DFT results

## Cd2SnPbP3Bi (P1, no. 1)
r²SCAN results
volume: 28.9 Å³ per atom

## Mg2AlBiO6 (R3, no. 146), +1.6% (0001) biaxial strain
HSE06+BSE results
binding energy of the lowest direct exciton: 0.534 eV
energy of the lowest bright exciton: 2.743 eV
refractive index at 589 nm with excitons: 2.248

## Rb3MnO4 (I-42m, no. 121)
PBEsol+U results
largest spin moment on one atom: 1.858 μB

## Ba3CaTe4 (P4/mmm, no. 123)
LDA results
bulk modulus: 36 GPa